Q: What does r2SCAN give for the inner-shell 3d electrons of Mo atoms in SrMoO₃ (P4/mmm) (reference: molybdenum, in space group 229)?
A: The core-level binding energy referenced to the Fermi level is 229.18 eV, the chemical shift of the core level is 1.28 eV, the initial-state core-level shift is 1.45 eV and the final-state part of the XPS binding energy shift is -0.17 eV.

Q: What does r2SCAN give for the inner-shell 2p electrons of V atoms in V₃S₄ (C2/m) (reference: vanadium, in space group 229)?
A: The core-level binding energy referenced to the Fermi level is 512.35 eV, the chemical shift of the core level is 0.25 eV, the initial-state core-level shift is 0.34 eV and the final-state part of the XPS binding energy shift is -0.09 eV.

Q: What does r2SCAN give for the inner-shell 3d electrons of Y atoms in Y₂B₃C₂ (Cmmm) (reference: yttrium, in space group 194)?
A: The core-level binding energy referenced to the Fermi level is 155.40 eV, the chemical shift of the core level is -0.40 eV, the initial-state core-level shift is -0.88 eV and the final-state part of the XPS binding energy shift is 0.47 eV.

Q: What does r2SCAN give for the inner-shell 3d electrons of Sr atoms in antiperovskite Sr₃SnO (Pm3̄m) (reference: strontium, in space group 225)?
A: The core-level binding energy referenced to the Fermi level is 133.82 eV, the chemical shift of the core level is -0.38 eV, the initial-state core-level shift is -0.82 eV and the final-state part of the XPS binding energy shift is 0.44 eV.

Q: What does HSE06 give for the C 1s core level of Y2C3 (I-43d)?
A: The core-level binding energy referenced to the Fermi level is 282.42 eV.

Task: estimate the HSE06 result for the inner-shell 4f7/2 electrons of Os atoms in TbOs₂Si₂ (I4/mmm).
Answer: core-level binding energy referenced to the Fermi level 48.80 eV

Task: estimate the HSE06 result for the P 2p3/2 core level of BaNi2P2 (I4/mmm).
Answer: core-level binding energy referenced to the Fermi level 128.49 eV

Q: What does r2SCAN give for the inner-shell 4f electrons of W atoms in TaW₃ (Immm) (reference: tungsten, in space group 229)?
A: The core-level binding energy referenced to the Fermi level is 30.92 eV, the chemical shift of the core level is -0.48 eV, the initial-state core-level shift is -0.49 eV and the final-state part of the XPS binding energy shift is 0.01 eV.

Task: estimate the r2SCAN result for the inner-shell 2p electrons of Ni atoms in Co₃NiSi₈ (Pm3̄m) (reference: NiAl, in space group 221).
Answer: core-level binding energy referenced to the Fermi level 853.84 eV, chemical shift of the core level 1.04 eV, initial-state core-level shift 0.86 eV and final-state part of the XPS binding energy shift 0.18 eV

Q: What does r2SCAN give for the inner-shell 2p electrons of Al atoms in Ru₂Al₃ (I4/mmm) (reference: aluminium, in space group 225)?
A: The core-level binding energy referenced to the Fermi level is 71.97 eV, the chemical shift of the core level is -0.73 eV, the initial-state core-level shift is -1.17 eV and the final-state part of the XPS binding energy shift is 0.43 eV.

Task: estimate the r2SCAN result for the Ta 4f core level of 1T'-TaTe2 (C2/m) (reference: tantalum, in space group 229).
Answer: core-level binding energy referenced to the Fermi level 22.95 eV, chemical shift of the core level 1.35 eV, initial-state core-level shift 1.47 eV and final-state part of the XPS binding energy shift -0.12 eV

Task: estimate the HSE06 result for the inner-shell 4f7/2 electrons of Ta atoms in Ta₃SiN₄ (Pm3̄m).
Answer: core-level binding energy referenced to the Fermi level 23.89 eV